Relaxed structures from a DFT study of dicobalt hexacarbonyl tert-butylacetylene adsorbed on Si(100)-(2×1), with one F on each dimer atom

They can include metastable forms and reference structures, such as a clean host or a free molecule. Learned potentials proposed many of the starting structures, and made any amorphous part.

A slab (C12Co2F16H42O6Si112), relaxed in r2SCAN+rVV10 with the first 64 atoms held:
190
Lattice="15.3747 0 0 0 15.3747 0 0 0 34" pbc="T T F"
H 1.139 0 5.004
H 2.704 0 5.004
H 4.983 0 5.004
H 6.548 0 5.004
H 8.826 0 5.004
H 10.392 0 5.004
H 12.67 0 5.004
H 14.236 0 5.004
H 1.137 3.844 5
H 2.707 3.844 5
H 4.98 3.844 5
H 6.551 3.844 5
H 8.824 3.844 5
H 10.394 3.844 5
H 12.668 3.844 5
H 14.238 3.844 5
H 1.139 7.687 5.004
H 2.704 7.687 5.004
H 4.983 7.687 5.004
H 6.548 7.687 5.004
H 8.826 7.687 5.004
H 10.392 7.687 5.004
H 12.67 7.687 5.004
H 14.236 7.687 5.004
H 1.137 11.531 5
H 2.707 11.531 5
H 4.98 11.531 5
H 6.551 11.531 5
H 8.824 11.531 5
H 10.394 11.531 5
H 12.668 11.531 5
H 14.238 11.531 5
Si 0 0 5.927
Si 3.844 0 5.927
Si 7.687 0 5.927
Si 11.531 0 5.927
Si 0 3.844 5.927
Si 3.844 3.844 5.927
Si 7.687 3.844 5.927
Si 11.531 3.844 5.927
Si 0 7.687 5.927
Si 3.844 7.687 5.927
Si 7.687 7.687 5.927
Si 11.531 7.687 5.927
Si 0 11.531 5.927
Si 3.844 11.531 5.927
Si 7.687 11.531 5.927
Si 11.531 11.531 5.927
Si 0 1.922 7.286
Si 3.844 1.922 7.286
Si 7.687 1.922 7.286
Si 11.531 1.922 7.286
Si 0 5.766 7.286
Si 3.844 5.766 7.286
Si 7.687 5.766 7.286
Si 11.531 5.766 7.286
Si 0 9.609 7.286
Si 3.844 9.609 7.286
Si 7.687 9.609 7.286
Si 11.531 9.609 7.286
Si 0 13.453 7.286
Si 3.844 13.453 7.286
Si 7.687 13.453 7.286
Si 11.531 13.453 7.286
Si 1.922 1.947 8.641
Si 5.768 1.946 8.64
Si 9.609 1.947 8.644
Si 13.451 1.946 8.639
Si 1.922 5.74 8.64
Si 5.768 5.741 8.639
Si 9.609 5.74 8.644
Si 13.451 5.741 8.639
Si 1.922 9.639 8.646
Si 5.765 9.641 8.646
Si 9.609 9.639 8.646
Si 13.453 9.64 8.645
Si 1.922 13.423 8.646
Si 5.765 13.422 8.646
Si 9.609 13.423 8.646
Si 13.453 13.422 8.645
Si 1.922 -0.001 9.932
Si 13.452 -0.001 9.929
Si 1.922 7.688 9.931
Si 5.766 7.689 9.93
Si 9.609 7.689 9.935
Si 13.451 7.689 9.929
Si 5.766 15.373 9.931
Si 9.609 15.372 9.935
Si 1.922 3.844 10.059
Si 5.775 3.844 10.055
Si 9.609 3.844 10.067
Si 13.443 3.844 10.054
Si 1.922 11.531 10.078
Si 5.757 11.531 10.082
Si 9.609 11.531 10.078
Si 13.461 11.531 10.081
Si 3.846 7.691 11.257
Si 7.686 7.689 11.262
Si 11.533 7.689 11.262
Si 15.372 7.69 11.255
Si 3.846 15.371 11.258
Si 7.685 15.372 11.262
Si 11.533 15.372 11.262
Si 15.372 15.372 11.256
Si 3.855 3.843 11.434
Si 15.363 3.843 11.434
Si 7.689 3.844 11.457
Si 11.53 3.844 11.457
Si 0.008 11.532 11.482
Si 3.836 11.531 11.485
Si 7.683 11.531 11.47
Si 11.535 11.531 11.47
Si 7.688 1.845 12.727
Si 11.531 1.845 12.727
Si 3.856 1.857 12.705
Si 15.362 1.857 12.705
Si 3.856 5.83 12.705
Si 7.688 5.842 12.727
Si 11.53 5.842 12.727
Si 15.362 5.83 12.704
Si 0.005 9.52 12.742
Si 3.839 9.52 12.746
Si 7.683 9.529 12.74
Si 11.536 9.529 12.739
Si 0.005 13.542 12.744
Si 3.837 13.541 12.748
Si 7.682 13.533 12.74
Si 11.536 13.533 12.74
Si 5.764 1.222 13.93
Si 9.609 1.214 13.931
Si 13.455 1.222 13.93
Si 1.922 1.271 13.894
Si 1.922 6.42 13.891
Si 5.764 6.466 13.929
Si 9.609 6.474 13.932
Si 13.455 6.466 13.928
Si 1.921 8.821 13.918
Si 5.762 8.885 13.944
Si 9.609 8.895 13.937
Si 13.458 8.886 13.941
Si 1.92 14.244 13.923
Si 5.76 14.177 13.944
Si 9.609 14.167 13.936
Si 13.458 14.177 13.943
O 0.222 11.515 15.128
O 3.628 11.499 15.174
F 1.922 1.819 15.4
F 5.758 1.78 15.432
F 9.609 1.765 15.436
F 13.46 1.781 15.431
F 1.921 5.884 15.403
F 5.755 5.91 15.432
F 9.609 5.921 15.437
F 13.464 5.911 15.432
F 9.61 9.442 15.443
F 9.61 13.623 15.444
F 1.915 9.2 15.481
F 5.769 9.408 15.461
F 13.456 9.412 15.459
F 13.456 13.649 15.459
F 5.764 13.651 15.461
F 1.916 13.858 15.484
C 0.391 11.542 16.266
C 3.402 11.547 16.301
Co 0.633 11.605 18.009
Co 3.08 11.658 18.032
H 1.906 9.133 18.164
C 1.885 10.18 18.422
C 3.283 13.395 18.404
C 14.523 10.792 18.473
C 0.264 13.299 18.451
C 4.605 10.998 18.595
O 3.399 14.511 18.611
O 13.556 10.249 18.741
O 0.023 14.384 18.709
O 5.608 10.562 18.922
C 1.858 11.041 19.448
C 1.844 11.102 20.945
H 2.842 9.17 21.11
H 0.288 9.575 21.055
H 15.053 11.237 21.131
H 1.293 13.202 21.062
H 3.943 10.555 21.172
H 3.035 12.905 21.156
C 0.488 10.576 21.441
C 2.961 10.191 21.475
C 2.055 12.526 21.452
H 0.493 10.529 22.532
H 2 12.546 22.542
H 2.932 10.174 22.566

A slab (C12Co2F16H42O6Si112), relaxed in r2SCAN+rVV10 with the first 64 atoms held:
190
Lattice="15.3747 0 0 0 15.3747 0 0 0 34" pbc="T T F"
H 1.139 0 5.004
H 2.704 0 5.004
H 4.983 0 5.004
H 6.548 0 5.004
H 8.826 0 5.004
H 10.392 0 5.004
H 12.67 0 5.004
H 14.236 0 5.004
H 1.137 3.844 5
H 2.707 3.844 5
H 4.98 3.844 5
H 6.551 3.844 5
H 8.824 3.844 5
H 10.394 3.844 5
H 12.668 3.844 5
H 14.238 3.844 5
H 1.139 7.687 5.004
H 2.704 7.687 5.004
H 4.983 7.687 5.004
H 6.548 7.687 5.004
H 8.826 7.687 5.004
H 10.392 7.687 5.004
H 12.67 7.687 5.004
H 14.236 7.687 5.004
H 1.137 11.531 5
H 2.707 11.531 5
H 4.98 11.531 5
H 6.551 11.531 5
H 8.824 11.531 5
H 10.394 11.531 5
H 12.668 11.531 5
H 14.238 11.531 5
Si 0 0 5.927
Si 3.844 0 5.927
Si 7.687 0 5.927
Si 11.531 0 5.927
Si 0 3.844 5.927
Si 3.844 3.844 5.927
Si 7.687 3.844 5.927
Si 11.531 3.844 5.927
Si 0 7.687 5.927
Si 3.844 7.687 5.927
Si 7.687 7.687 5.927
Si 11.531 7.687 5.927
Si 0 11.531 5.927
Si 3.844 11.531 5.927
Si 7.687 11.531 5.927
Si 11.531 11.531 5.927
Si 0 1.922 7.286
Si 3.844 1.922 7.286
Si 7.687 1.922 7.286
Si 11.531 1.922 7.286
Si 0 5.766 7.286
Si 3.844 5.766 7.286
Si 7.687 5.766 7.286
Si 11.531 5.766 7.286
Si 0 9.609 7.286
Si 3.844 9.609 7.286
Si 7.687 9.609 7.286
Si 11.531 9.609 7.286
Si 0 13.453 7.286
Si 3.844 13.453 7.286
Si 7.687 13.453 7.286
Si 11.531 13.453 7.286
Si 1.921 1.949 8.641
Si 13.454 1.949 8.642
Si 5.768 1.951 8.646
Si 9.607 1.951 8.646
Si 1.921 5.737 8.641
Si 5.768 5.737 8.647
Si 9.607 5.737 8.646
Si 13.454 5.737 8.642
Si 1.92 9.639 8.639
Si 5.768 9.634 8.645
Si 9.607 9.635 8.644
Si 13.456 9.641 8.638
Si 1.921 13.425 8.642
Si 5.767 13.425 8.645
Si 9.608 13.426 8.645
Si 13.453 13.428 8.643
Si 1.92 0 9.93
Si 5.768 0.001 9.935
Si 9.606 0.002 9.934
Si 13.451 0.002 9.934
Si 1.916 7.691 9.922
Si 5.775 7.687 9.937
Si 9.6 7.687 9.935
Si 13.461 7.692 9.92
Si 1.92 3.842 10.066
Si 5.776 3.844 10.077
Si 9.6 3.844 10.076
Si 13.454 3.841 10.068
Si 1.92 11.531 10.066
Si 5.767 11.529 10.07
Si 9.608 11.529 10.069
Si 13.455 11.533 10.066
Si 3.838 7.697 11.24
Si 11.539 7.699 11.235
Si -0.001 0.001 11.26
Si 3.842 -0.001 11.256
Si 7.688 0.006 11.269
Si 11.529 0.003 11.262
Si 0 7.687 11.259
Si 7.688 7.676 11.287
Si 0 3.844 11.462
Si 3.843 3.84 11.451
Si 11.53 3.839 11.454
Si 7.689 3.851 11.492
Si 0 11.53 11.461
Si 3.841 11.529 11.455
Si 7.688 11.521 11.466
Si 11.534 11.533 11.454
Si 0 1.844 12.732
Si 3.84 1.843 12.725
Si 11.526 1.845 12.737
Si 0.001 5.844 12.732
Si 3.832 5.851 12.693
Si 11.541 5.855 12.687
Si 0.001 9.53 12.729
Si 3.842 9.53 12.721
Si 11.535 9.532 12.714
Si -0.001 13.531 12.729
Si 3.839 13.526 12.722
Si 7.689 13.524 12.725
Si 11.533 13.529 12.726
Si 7.69 1.843 12.755
Si 7.692 5.844 12.785
Si 7.689 9.527 12.75
Si 1.922 1.209 13.935
Si 5.755 1.187 13.923
Si 13.452 1.211 13.934
Si 1.928 6.475 13.927
Si 5.727 6.483 13.924
Si 9.653 6.489 13.928
Si 13.445 6.475 13.921
Si 1.924 8.896 13.929
Si 5.755 8.901 13.942
Si 9.626 8.908 13.94
Si 13.45 8.896 13.926
Si 5.763 14.147 13.923
Si 1.922 14.162 13.931
Si 9.61 14.15 13.931
Si 13.452 14.164 13.932
Si 9.613 1.193 13.951
O 7.822 3.937 15.294
F 5.715 1.69 15.45
F 1.927 1.753 15.441
F 13.45 1.758 15.441
F 1.946 5.921 15.429
F 5.564 5.914 15.418
F 9.834 5.919 15.414
F 13.422 5.918 15.424
F 1.928 9.447 15.434
F 13.444 9.444 15.432
F 5.714 9.46 15.443
F 9.676 9.493 15.429
F 1.924 13.612 15.436
F 5.76 13.606 15.431
F 9.612 13.598 15.435
F 13.451 13.615 15.438
F 9.642 1.687 15.478
C 7.442 3.907 16.38
O 7.778 7.43 16.451
O 3.879 3.776 17.331
H 10.079 4.213 17.317
C 7.475 6.865 17.403
C 4.983 3.773 17.616
Co 6.732 3.768 17.989
H 10.183 5.835 18.013
C 6.92 2.043 18.238
C 10.353 4.775 18.211
O 7.015 0.913 18.379
H 11.42 4.627 18.391
H 9.567 2.233 18.749
Co 6.886 6.046 18.86
C 5.142 6.442 18.881
O 4.027 6.684 18.907
C 8.074 4.513 19.214
C 9.546 4.307 19.417
C 9.796 2.808 19.648
C 6.895 4.367 19.835
H 10.849 2.65 19.89
C 7.43 7.164 20.095
H 9.191 2.426 20.472
H 9.879 6.164 20.51
C 9.979 5.089 20.666
H 6.447 4.042 20.76
H 11.027 4.877 20.882
O 7.752 7.908 20.9
H 9.383 4.807 21.536

A slab (C12Co2F16H42O6Si112), relaxed in r2SCAN+rVV10 with the first 64 atoms held:
190
Lattice="15.3747 0 0 0 15.3747 0 0 0 34" pbc="T T F"
H 1.139 0 5.004
H 2.704 0 5.004
H 4.983 0 5.004
H 6.548 0 5.004
H 8.826 0 5.004
H 10.392 0 5.004
H 12.67 0 5.004
H 14.236 0 5.004
H 1.137 3.844 5
H 2.707 3.844 5
H 4.98 3.844 5
H 6.551 3.844 5
H 8.824 3.844 5
H 10.394 3.844 5
H 12.668 3.844 5
H 14.238 3.844 5
H 1.139 7.687 5.004
H 2.704 7.687 5.004
H 4.983 7.687 5.004
H 6.548 7.687 5.004
H 8.826 7.687 5.004
H 10.392 7.687 5.004
H 12.67 7.687 5.004
H 14.236 7.687 5.004
H 1.137 11.531 5
H 2.707 11.531 5
H 4.98 11.531 5
H 6.551 11.531 5
H 8.824 11.531 5
H 10.394 11.531 5
H 12.668 11.531 5
H 14.238 11.531 5
Si 0 0 5.927
Si 3.844 0 5.927
Si 7.687 0 5.927
Si 11.531 0 5.927
Si 0 3.844 5.927
Si 3.844 3.844 5.927
Si 7.687 3.844 5.927
Si 11.531 3.844 5.927
Si 0 7.687 5.927
Si 3.844 7.687 5.927
Si 7.687 7.687 5.927
Si 11.531 7.687 5.927
Si 0 11.531 5.927
Si 3.844 11.531 5.927
Si 7.687 11.531 5.927
Si 11.531 11.531 5.927
Si 0 1.922 7.286
Si 3.844 1.922 7.286
Si 7.687 1.922 7.286
Si 11.531 1.922 7.286
Si 0 5.766 7.286
Si 3.844 5.766 7.286
Si 7.687 5.766 7.286
Si 11.531 5.766 7.286
Si 0 9.609 7.286
Si 3.844 9.609 7.286
Si 7.687 9.609 7.286
Si 11.531 9.609 7.286
Si 0 13.453 7.286
Si 3.844 13.453 7.286
Si 7.687 13.453 7.286
Si 11.531 13.453 7.286
Si 9.608 1.95 8.645
Si 13.453 1.947 8.643
Si 1.921 1.951 8.642
Si 5.767 1.95 8.645
Si 1.92 5.737 8.64
Si 5.767 5.741 8.645
Si 9.607 5.74 8.644
Si 13.456 5.734 8.638
Si 1.921 9.637 8.642
Si 5.768 9.638 8.647
Si 9.607 9.637 8.646
Si 13.454 9.638 8.642
Si 1.921 13.426 8.642
Si 5.767 13.424 8.646
Si 9.607 13.424 8.645
Si 13.454 13.426 8.642
Si 1.919 0.002 9.929
Si 5.768 0 9.934
Si 9.606 -0.001 9.935
Si 13.451 -0.001 9.934
Si 1.918 7.685 9.926
Si 5.773 7.689 9.937
Si 9.601 7.688 9.935
Si 13.461 7.683 9.92
Si 1.92 3.845 10.068
Si 5.766 3.847 10.07
Si 9.607 3.846 10.07
Si 13.456 3.842 10.066
Si 1.92 11.533 10.066
Si 5.776 11.531 10.077
Si 9.6 11.531 10.076
Si 13.454 11.535 10.068
Si 3.841 7.681 11.246
Si 11.539 7.676 11.235
Si -0.001 0 11.261
Si 3.841 0.004 11.254
Si 0 7.688 11.259
Si 7.687 7.699 11.284
Si 7.687 15.37 11.269
Si 11.528 15.372 11.262
Si 0 3.845 11.461
Si 3.842 3.848 11.457
Si 11.534 3.843 11.454
Si 7.686 3.854 11.465
Si 0 11.532 11.462
Si 3.844 11.533 11.452
Si 7.689 11.526 11.491
Si 11.529 11.536 11.454
Si -0.001 1.844 12.73
Si 3.839 1.849 12.723
Si 11.533 1.847 12.725
Si 7.687 1.851 12.725
Si 0.001 5.846 12.73
Si 3.844 5.847 12.726
Si 7.687 5.848 12.748
Si 11.535 5.843 12.716
Si 0 9.532 12.732
Si 3.836 9.526 12.702
Si 11.541 9.52 12.687
Si -0.001 13.531 12.733
Si 3.838 13.533 12.72
Si 11.526 13.53 12.738
Si 7.691 9.531 12.78
Si 7.689 13.533 12.755
Si 1.922 1.212 13.932
Si 5.762 1.226 13.924
Si 9.61 1.228 13.93
Si 13.452 1.211 13.933
Si 1.924 6.48 13.93
Si 5.757 6.478 13.947
Si 9.623 6.467 13.937
Si 13.45 6.479 13.927
Si 1.927 8.901 13.927
Si 5.734 8.898 13.935
Si 9.651 8.884 13.922
Si 13.445 8.9 13.921
Si 1.923 14.166 13.933
Si 5.751 14.186 13.92
Si 9.613 14.186 13.949
Si 13.451 14.164 13.935
O 7.84 11.452 15.239
F 1.924 1.762 15.437
F 5.759 1.765 15.433
F 9.612 1.778 15.434
F 13.45 1.759 15.438
F 1.926 5.93 15.435
F 5.725 5.913 15.446
F 9.666 5.891 15.43
F 13.444 5.932 15.433
F 9.827 9.446 15.411
F 1.94 9.455 15.43
F 5.593 9.474 15.428
F 13.42 9.459 15.424
F 1.932 13.618 15.439
F 13.448 13.617 15.442
F 5.702 13.672 15.443
F 9.643 13.697 15.48
C 7.515 11.514 16.342
O 7.778 8.003 16.539
H 10.234 11.28 17.089
C 7.607 8.617 17.492
O 4.013 11.515 17.539
C 5.134 11.594 17.739
H 10.451 9.743 17.935
C 10.588 10.822 18.014
Co 6.901 11.709 17.983
H 11.656 11.028 18.107
C 7.02 13.453 18.123
O 7.074 14.591 18.194
H 9.715 13.371 18.334
Co 7.213 9.502 18.977
C 8.367 11.098 19.139
C 9.837 11.383 19.216
C 5.504 9.074 19.29
C 10.029 12.907 19.27
H 11.087 13.133 19.42
O 4.415 8.824 19.52
C 7.236 11.238 19.845
H 9.463 13.351 20.091
C 7.983 8.457 20.154
H 10.337 9.672 20.474
C 10.386 10.76 20.509
H 11.434 11.043 20.631
H 6.849 11.609 20.78
O 8.454 7.752 20.92
H 9.831 11.107 21.382

A slab (C12Co2F16H42O6Si112), relaxed in r2SCAN+rVV10 with the first 64 atoms held:
190
Lattice="15.3747 0 0 0 15.3747 0 0 0 34" pbc="T T F"
H 1.139 0 5.004
H 2.704 0 5.004
H 4.983 0 5.004
H 6.548 0 5.004
H 8.826 0 5.004
H 10.392 0 5.004
H 12.67 0 5.004
H 14.236 0 5.004
H 1.137 3.844 5
H 2.707 3.844 5
H 4.98 3.844 5
H 6.551 3.844 5
H 8.824 3.844 5
H 10.394 3.844 5
H 12.668 3.844 5
H 14.238 3.844 5
H 1.139 7.687 5.004
H 2.704 7.687 5.004
H 4.983 7.687 5.004
H 6.548 7.687 5.004
H 8.826 7.687 5.004
H 10.392 7.687 5.004
H 12.67 7.687 5.004
H 14.236 7.687 5.004
H 1.137 11.531 5
H 2.707 11.531 5
H 4.98 11.531 5
H 6.551 11.531 5
H 8.824 11.531 5
H 10.394 11.531 5
H 12.668 11.531 5
H 14.238 11.531 5
Si 0 0 5.927
Si 3.844 0 5.927
Si 7.687 0 5.927
Si 11.531 0 5.927
Si 0 3.844 5.927
Si 3.844 3.844 5.927
Si 7.687 3.844 5.927
Si 11.531 3.844 5.927
Si 0 7.687 5.927
Si 3.844 7.687 5.927
Si 7.687 7.687 5.927
Si 11.531 7.687 5.927
Si 0 11.531 5.927
Si 3.844 11.531 5.927
Si 7.687 11.531 5.927
Si 11.531 11.531 5.927
Si 0 1.922 7.286
Si 3.844 1.922 7.286
Si 7.687 1.922 7.286
Si 11.531 1.922 7.286
Si 0 5.766 7.286
Si 3.844 5.766 7.286
Si 7.687 5.766 7.286
Si 11.531 5.766 7.286
Si 0 9.609 7.286
Si 3.844 9.609 7.286
Si 7.687 9.609 7.286
Si 11.531 9.609 7.286
Si 0 13.453 7.286
Si 3.844 13.453 7.286
Si 7.687 13.453 7.286
Si 11.531 13.453 7.286
Si 1.923 1.947 8.647
Si 9.608 1.944 8.648
Si 13.452 1.95 8.644
Si 5.765 1.953 8.645
Si 1.919 5.747 8.637
Si 5.766 5.738 8.646
Si 9.611 5.738 8.639
Si 13.452 5.738 8.644
Si 1.92 9.638 8.64
Si 5.764 9.634 8.644
Si 9.615 9.624 8.632
Si 13.454 9.637 8.645
Si 1.924 13.435 8.647
Si 5.765 13.423 8.644
Si 9.608 13.434 8.647
Si 13.452 13.424 8.644
Si 5.762 0 9.929
Si 13.447 -0.001 9.932
Si 1.923 7.692 9.932
Si 5.766 7.687 9.938
Si 9.609 7.683 9.932
Si 13.454 7.687 9.933
Si 1.938 0.004 9.955
Si 9.586 0.004 9.959
Si 9.636 11.517 10.038
Si 5.766 3.844 10.074
Si 9.614 3.847 10.062
Si 13.448 3.844 10.072
Si 1.91 3.854 10.054
Si 1.917 11.532 10.061
Si 5.764 11.528 10.068
Si 13.459 11.531 10.073
Si 3.872 0.003 11.292
Si 7.648 0.001 11.294
Si 11.524 -0.001 11.266
Si 15.372 0 11.258
Si 0.001 7.689 11.261
Si 3.841 7.696 11.264
Si 7.691 7.679 11.265
Si 11.531 7.684 11.26
Si 3.823 3.858 11.441
Si 7.723 11.496 11.407
Si 7.701 3.841 11.455
Si 11.526 3.841 11.466
Si 15.371 3.848 11.458
Si 0.006 11.533 11.467
Si 3.83 11.536 11.455
Si 11.536 11.528 11.461
Si 11.519 1.84 12.74
Si 15.357 1.845 12.721
Si 3.815 1.869 12.719
Si 7.676 1.857 12.748
Si 0.002 5.846 12.732
Si 3.845 5.848 12.727
Si 7.686 5.836 12.738
Si 11.529 5.842 12.733
Si 0.003 9.53 12.734
Si 3.84 9.544 12.733
Si 7.696 9.531 12.723
Si 11.532 9.527 12.73
Si 0.003 13.538 12.735
Si 3.822 13.527 12.742
Si 7.743 13.471 12.671
Si 11.539 13.528 12.734
Si 1.899 1.235 13.935
Si 9.598 1.2 13.946
Si 13.445 1.212 13.938
Si 1.927 6.475 13.934
Si 5.764 6.504 13.924
Si 9.607 6.474 13.938
Si 13.453 6.476 13.934
Si 1.924 8.898 13.941
Si 5.769 8.916 13.922
Si 9.61 8.896 13.935
Si 13.454 8.898 13.934
Si 9.614 14.148 13.933
Si 13.457 14.166 13.939
Si 5.822 13.542 13.979
Si 1.909 14.184 13.959
Si 5.729 1.987 14.086
F 5.699 3.485 14.672
F 5.783 12.269 14.94
O 6.028 14.873 14.905
F 1.876 1.829 15.425
F 13.455 1.77 15.439
F 1.938 5.906 15.434
F 9.607 5.922 15.444
F 13.454 5.925 15.439
F 1.918 9.446 15.445
F 5.777 9.395 15.447
F 9.611 9.449 15.439
F 13.451 9.447 15.438
F 9.576 13.596 15.435
F 13.454 13.611 15.441
C 5.683 0.687 15.453
F 9.598 1.725 15.461
F 5.753 6.079 15.469
F 1.897 13.641 15.463
H 3.824 3.103 16.403
H 7.141 4.119 16.481
Co 5.37 0.863 17.201
C 4.38 2.58 17.163
H 8.044 2.808 17.266
C 7.551 3.768 17.428
C 4.545 14.704 17.398
O 4.065 13.671 17.502
H 8.306 4.484 17.758
H 5.313 5.373 17.761
C 6.916 0.401 17.919
C 5.382 2.719 18.02
O 1.391 0.436 18.091
O 7.961 0.062 18.235
C 2.358 0.951 18.412
C 6.451 3.661 18.494
C 5.794 5.04 18.68
Co 3.866 1.798 18.884
H 6.56 5.769 18.953
H 5.052 5.019 19.478
H 7.523 2.229 19.746
C 3.157 3.142 19.761
C 7.059 3.213 19.823
H 7.829 3.923 20.131
C 4.604 0.907 20.23
O 2.67 3.992 20.349
H 6.299 3.175 20.605
O 5.106 0.322 21.075

A slab (C12Co2F16H42O6Si112), relaxed in r2SCAN+rVV10 with the first 64 atoms held:
190
Lattice="15.3747 0 0 0 15.3747 0 0 0 34" pbc="T T F"
H 1.139 0 5.004
H 2.704 0 5.004
H 4.983 0 5.004
H 6.548 0 5.004
H 8.826 0 5.004
H 10.392 0 5.004
H 12.67 0 5.004
H 14.236 0 5.004
H 1.137 3.844 5
H 2.707 3.844 5
H 4.98 3.844 5
H 6.551 3.844 5
H 8.824 3.844 5
H 10.394 3.844 5
H 12.668 3.844 5
H 14.238 3.844 5
H 1.139 7.687 5.004
H 2.704 7.687 5.004
H 4.983 7.687 5.004
H 6.548 7.687 5.004
H 8.826 7.687 5.004
H 10.392 7.687 5.004
H 12.67 7.687 5.004
H 14.236 7.687 5.004
H 1.137 11.531 5
H 2.707 11.531 5
H 4.98 11.531 5
H 6.551 11.531 5
H 8.824 11.531 5
H 10.394 11.531 5
H 12.668 11.531 5
H 14.238 11.531 5
Si 0 0 5.927
Si 3.844 0 5.927
Si 7.687 0 5.927
Si 11.531 0 5.927
Si 0 3.844 5.927
Si 3.844 3.844 5.927
Si 7.687 3.844 5.927
Si 11.531 3.844 5.927
Si 0 7.687 5.927
Si 3.844 7.687 5.927
Si 7.687 7.687 5.927
Si 11.531 7.687 5.927
Si 0 11.531 5.927
Si 3.844 11.531 5.927
Si 7.687 11.531 5.927
Si 11.531 11.531 5.927
Si 0 1.922 7.286
Si 3.844 1.922 7.286
Si 7.687 1.922 7.286
Si 11.531 1.922 7.286
Si 0 5.766 7.286
Si 3.844 5.766 7.286
Si 7.687 5.766 7.286
Si 11.531 5.766 7.286
Si 0 9.609 7.286
Si 3.844 9.609 7.286
Si 7.687 9.609 7.286
Si 11.531 9.609 7.286
Si 0 13.453 7.286
Si 3.844 13.453 7.286
Si 7.687 13.453 7.286
Si 11.531 13.453 7.286
Si 1.922 1.952 8.645
Si 5.765 1.951 8.646
Si 9.609 1.952 8.644
Si 13.453 1.951 8.646
Si 1.922 5.735 8.645
Si 5.765 5.736 8.647
Si 9.609 5.735 8.645
Si 13.453 5.736 8.646
Si 1.92 9.634 8.639
Si 5.765 9.634 8.642
Si 9.612 9.635 8.638
Si 13.453 9.635 8.644
Si 1.92 13.428 8.64
Si 5.765 13.428 8.642
Si 9.611 13.428 8.64
Si 13.453 13.428 8.644
Si 1.921 0.001 9.93
Si 5.765 0.001 9.934
Si 9.61 0.002 9.93
Si 13.452 0.003 9.936
Si 1.921 7.686 9.929
Si 5.765 7.686 9.933
Si 9.612 7.688 9.927
Si 13.453 7.686 9.935
Si 1.928 3.843 10.079
Si 5.764 3.843 10.079
Si 9.604 3.842 10.078
Si 13.453 3.843 10.078
Si 1.914 11.53 10.056
Si 5.766 11.531 10.06
Si 9.617 11.531 10.056
Si 13.452 11.531 10.066
Si 0.002 0.002 11.262
Si 3.84 0.004 11.26
Si 7.691 0.004 11.259
Si 11.529 0.003 11.263
Si 0.002 7.687 11.261
Si 3.84 7.683 11.259
Si 7.693 7.686 11.254
Si 11.53 7.686 11.262
Si 3.834 11.529 11.437
Si 7.698 11.53 11.437
Si 0.004 3.843 11.469
Si 3.847 3.842 11.482
Si 7.684 3.841 11.477
Si 11.527 3.843 11.471
Si 11.532 11.532 11.458
Si 15.373 11.531 11.457
Si 0.004 1.841 12.74
Si 3.845 1.836 12.748
Si 7.685 1.837 12.746
Si 11.525 1.842 12.742
Si 0.004 5.846 12.736
Si 3.841 5.85 12.745
Si 11.527 5.846 12.739
Si 7.692 5.85 12.733
Si 0 9.534 12.728
Si 3.834 9.542 12.71
Si 7.698 9.542 12.709
Si 11.532 9.533 12.728
Si -0.001 13.529 12.726
Si 3.832 13.516 12.707
Si 7.7 13.518 12.707
Si 11.531 13.53 12.728
Si 5.766 1.135 13.913
Si 1.923 1.193 13.946
Si 9.604 1.198 13.948
Si 13.453 1.207 13.937
Si 1.92 6.491 13.945
Si 5.772 6.534 13.898
Si 9.606 6.49 13.944
Si 13.454 6.479 13.935
Si 1.924 8.909 13.931
Si 5.766 8.938 13.897
Si 9.607 8.909 13.929
Si 13.453 8.901 13.932
Si 1.923 14.149 13.93
Si 5.766 14.107 13.895
Si 9.607 14.152 13.932
Si 13.453 14.16 13.932
O 3.975 3.907 15.236
O 7.455 3.906 15.327
F 13.454 1.752 15.444
F 13.455 5.932 15.441
F 5.796 6.12 15.449
F 1.933 9.46 15.436
F 5.765 9.456 15.415
F 9.599 9.463 15.433
F 13.453 9.452 15.437
F 1.927 13.591 15.432
F 5.766 13.567 15.403
F 9.602 13.593 15.433
F 13.454 13.608 15.436
F 5.771 1.526 15.471
F 1.913 1.71 15.466
F 9.605 1.724 15.464
F 1.892 5.977 15.465
F 9.613 5.971 15.462
C 4.121 3.728 16.364
C 7.169 3.838 16.439
H 4.264 6.559 17.031
H 6.83 6.82 17.579
O 4.14 0.411 18.068
C 4.229 1.548 18.083
Co 4.364 3.333 18.065
Co 6.797 3.545 18.144
C 4.091 6.81 18.075
H 4.017 7.896 18.163
C 7.208 1.809 18.29
O 7.457 0.7 18.384
H 3.133 6.382 18.374
C 6.522 7.047 18.6
C 2.793 3.742 18.731
H 6.356 8.124 18.68
C 5.426 4.809 18.821
C 8.226 4.251 18.878
C 5.231 6.303 18.965
O 1.77 4 19.166
H 7.336 6.781 19.275
O 9.166 4.688 19.357
C 5.514 3.711 19.588
C 4.879 6.585 20.434
H 5.506 3.392 20.618
H 4.712 7.655 20.578
H 3.968 6.057 20.724
H 5.687 6.271 21.097

The free adsorbate (C12Co2H10O6), relaxed in r2SCAN+rVV10:
30
C12Co2H10O6
C 1.165 -1.137 2.014
C -0.009 -0.297 1.489
C -1.326 -0.915 1.983
C 0.113 1.133 2.012
C 0.003 -0.345 -0.009
C 0.01 -1.212 -1.035
Co 1.238 0.24 -1.422
C 1.488 1.962 -1.041
O 1.639 3.067 -0.794
C 1.522 0.055 -3.175
O 1.704 -0.094 -4.292
C 2.744 -0.452 -0.863
O 3.736 -0.912 -0.53
Co -1.207 0.247 -1.44
C -2.704 -0.536 -0.985
O -3.681 -1.065 -0.712
C -1.535 1.936 -0.972
O -1.753 3.016 -0.669
C -1.426 0.186 -3.21
O -1.568 0.142 -4.342
H 1.118 -1.189 3.104
H 2.12 -0.689 1.741
H 1.131 -2.154 1.621
H -1.459 -1.925 1.592
H -1.32 -0.965 3.074
H -2.181 -0.31 1.677
H 1.054 1.586 1.697
H -0.706 1.755 1.649
H 0.086 1.135 3.103
H 0.007 -2.265 -1.265
